YZnGa5 [P4/mmm]
functional: r²SCAN
mean Bader atomic volume of yttrium: 15.3 Å³
mean Bader atomic volume of zinc: 14.6 Å³
mean Bader atomic volume of gallium: 20.4 Å³